With RPBE//rev-vdW-DF2, we obtain for CH$_2$CH adsorbed on Ir(111) with a precoverage of 7.8 CH nm⁻² (periodic surface cell of 1.03 square nanometres) (remark: the same calculation in rev-vdW-DF2 missed its lab check on clean surfaces) a formation energy ΔE$_f$ with respect to gaseous CH$_4$ and H$_2$ of 2.71 eV. With optB88-vdW//r²SCAN+rVV10, we obtain for the reaction Hf(NO3)4 → Hf(NO3)3* + NO3* on amorphous WO$_3$ slab with a surface OH density of 4.1 per nm², modeling the native oxide on tungsten (1.46 nm² periodic slab model) (remark: r2SCAN+rVV10 missed its lab check on barriers; one patch of a glass that a learned potential made; the saddle covers only part of the step) a surface reaction barrier starting from the adsorbed state of 0.69 eV and a saddle-point energy relative to the isolated reactants of -0.84 eV. Calculations on the dissociation of gaseous SnCl(NH$_2$) into SnCl and NH$_2$ with CCSD(T)//ωB97X-D3(BJ) (remark: not checked against measurements) yield a BDE(0 K) of 3.28 eV. Calculations on Al2O3 [R-3c] (corundum-type structure, in biaxial tension in (0001), equal strains in the plane, free along its normal) with r2SCAN yield an Al-O bond length (most elongated bond) under a biaxial strain of 0% of 1.855 angstrom, an Al-O bond length (most elongated bond) under a biaxial strain of 0.8% of 1.865 angstrom, an Al-O bond length (most elongated bond) under a biaxial strain of 2% of 1.878 angstrom, an Al-O bond length (most elongated bond) under a biaxial strain of 4% of 1.903 angstrom, an Al-O bond length (most elongated bond) under a biaxial strain of 6% of 1.929 angstrom and an Al-O bond length (most elongated bond) under a biaxial strain of 8% of 1.957 angstrom.